Fe8Co2AlSn (I4/mmm) by DFT-HSE06 => theoretical bandgap 0.00 eV
chalcopyrite AuInTe2, in the AgInTe2 lattice by DFT-HSE06 => theoretical bandgap 0.00 eV
tetragonal Ag2ScSn (P4/mmm) by SOGGA (remark: without LO-TO splitting) => highest phonon wavenumber at q = 0 (without LO–TO splitting) 233 cm-1
tetragonal V8Pd (I4/mmm), under an applied pressure of 4.5 GPa by r2SCAN+SOC => average volume per atom 13.1 Å³/atom
NaLiCuPS4 (I-4) by DFT (LDA) => formation energy from the elements -0.82 eV per atom
tetragonal SrNi2As2 (I4/mmm) by optB86b-vdW => electronic density of states near the Fermi level (within about 0.2 eV) 0.564 states/eV per atom
Zn3Si (Pmmm) by DFT-HSE06 => theoretical bandgap 0.00 eV
tetragonal ordered AuIn0.2Al0.8 (P4/mmm) by DFT (LDA) (remark: doubtful: it includes the strain energy of another functional's geometry) => formation energy from the elements -0.28 eV per atom
tetragonal In2CdF4 (I4/mmm), biaxially strained by +1.2% in the (001) plane by DFT (LDA) => strain energy per atom 1.677 meV/atom, avg. in-plane stress (+ = tension) 1.426 GPa
PbZn4SSe4 (R3m) by DFT (LDA) => theoretical bandgap 0.31 eV
cubic tricopper germanide (Pm-3m) by r2SCAN+D3(BJ)+SOC => average volume per atom 12.1 Å³/atom
cubic MgAuAl (F-43m) by BEEF-vdW => average volume per atom 20.6 Å³/atom